With PBEsol+DMFT, we obtain for tetragonal NbAu4 in I4/mmm a calculated band gap Eg of 0.00 eV.
With HSE06, we obtain for the (11-20) surface plane of rhombohedral ScMoO2 in R-3m (6.0 Å thick film) a calculated band gap Eg of 0.32 eV.
With PBEsol, we obtain for a neutral vacancy on the Ga sublattice (VGa) (site 1 of 2) in monoclinic Ga2Al3BAs6 in Pm (24-atom supercell, elemental reference states) (remark: doubtful: the cell, or its vacuum, may be too small for this result) a defect formation enthalpy ΔHf of 2.31 eV.
Calculations on hexagonal tantalum arsenide in P63/mmc with HSE06 (remark: doubtful: it includes the strain energy of another functional's geometry) yield a formation energy from the elements of -0.61 eV/atom.
With r2SCAN, we obtain for a neutral vacancy on the In sublattice (VIn) in hexagonal Nb4InC2O in P-6m2 (32-atom supercell, elemental reference states) a defect formation enthalpy ΔHf of 1.74 eV.
With SCAN+rVV10, we obtain for W replacing Mo (WMo) (next to 3 C and 3 N) in trigonal Mo3RuC2N2 in P-3m1 (substituted fraction x = 1/12) a density of states N(E) averaged over approximately EF ± 0.4 eV of 0.524 states/eV per atom.
With r2SCAN, we obtain for rhombohedral Ca4Pd3AuAl4Ge4 in R3m a cell volume per atom of 21.0 Å³/atom.
Calculations on a neutral Zr-on-Hf antisite in Hf2ZrFe4Ge4 in C2/m (33-atom cell) with r2SCAN (remark: doubtful: the cells may differ in a second way, such as a distortion that only some of them made, so their differences needn't come from the stated change) yield a density of states N(E) averaged over approximately EF ± 0.4 eV of 0.500 states/eV per atom and a spin polarisation near the Fermi level of -33.57 %.
Calculations on orthorhombic MnFe3Co2 in Cmmm with MEAM (force field) yield a cell volume per atom of 11.6 Å³/atom.
Calculations on trigonal UBi2O6 in P-3m1 with HISS yield a calculated band gap Eg of 3.53 eV.
Calculations on a neutral vacancy on the Ir sublattice (VIr) (site 2 of 2) in orthorhombic Y2Ir4RhB4 in Fmmm (33-atom supercell, elemental reference states) with HSE06 (remark: doubtful: it includes the strain energy of another functional's geometry) yield a defect formation enthalpy ΔHf of 3.31 eV.
With r2SCAN+SOC, we obtain for Cl replacing S (ClS) (site 2 of 3) in monoclinic Sc5GeS5 in C2/m (substituted fraction x = 1/20) (remark: doubtful: it includes the strain energy of another functional's geometry) a substitution energy of 0.64 eV.
Calculations on the (110) surface of Ru2AuAl3 in P4/mmm (10.9 Å film) with MS0 (remark: doubtful: it includes the strain energy of another functional's geometry) yield an E_surf of 2.02 J/m^2.
Calculations on a neutral Sb vacancy (site 2 of 4) in InGa3Sb4 in Pm (32-atom cell, from the pure elements) with PET-MAD-S 1.6+D3(BJ) (machine-learned potential) yield a defect formation enthalpy ΔHf of 2.69 eV.
With HSE06, we obtain for the (100) surface of Pu2Rh2In in P4/mbm (11.1 Å film) a density of states N(E) averaged over approximately EF ± 0.2 eV of 0.473 states/eV per atom, a spin polarisation near the Fermi level of 9.26 % and a maximum site-projected spin moment of 4.840 μB.
With PET-OMat-S (machine-learned potential), we obtain for a neutral As-on-P antisite defect (AsP) (site 1 of 4) in trigonal In5GaP4As2 in P3m1 (36-atom supercell, elemental reference states) a defect formation enthalpy ΔHf of 0.04 eV.
With PET-OMAD-S (machine-learned potential), we obtain for orthorhombic SiGe2 in C2221 a Debye temperature from elastic wave velocities of 347.3 K.
With HSE06, we obtain for the (11-20) surface plane of rhombohedral Sr2YSbO6 in R-3 (11.7 Å thick film) a calculated min. direct gap of 4.086 eV.
With r2SCAN, we obtain for the (110) surface of Ti3NbFe2 in P4/mmm (6.2 Å film) a density of states N(E) averaged over approximately EF ± 0.2 eV of 0.769 states/eV per atom.
Calculations on Bi substituting for Si in Ag2CdSiS4 in Pmn21 (1 in 4) with OFR2 yield a total magnetization of the cell of 0.997 μB and a maximum site-projected spin moment of 0.132 μB.
With TM, we obtain for the (010) surface plane of orthorhombic BaCu2Al in Pmmn (3.5 Å thick film) (remark: doubtful) a density of states N(E) averaged over approximately EF ± 0.2 eV of 0.753 states/eV per atom.
With MS-B86bl, we obtain for trigonal Ti10Si7 in P-31m a density of states N(E) averaged over approximately EF ± 0.4 eV of 0.686 states/eV per atom.
With rVV10, we obtain for a neutral Te vacancy in CoTeBr in Cm (36-atom cell, from the pure elements) (remark: doubtful: it relaxed to a cell whose proportions differ from the given one's by over 8%) a defect formation enthalpy ΔHf of 2.19 eV.
With r2SCAN, we obtain for a neutral vacancy on the Se sublattice (VSe) (next to 3 Ca, 1 Mn and 2 Sn) in monoclinic Ca2MnSnSe4 in P2/m (32-atom supercell, elemental reference states) a defect formation enthalpy ΔHf of 3.49 eV.